Formula & Symmetry & System & Method & Bond length H-As (at the defect, 64-site cell, one k-point) [Å] & Net spin moment [μB] \\
\hline
zinc-blende AlAs & F-43m & vacancy of Al next to interstitial H, charge -2, C3v symmetry & r2SCAN & 1.510 & 0 \\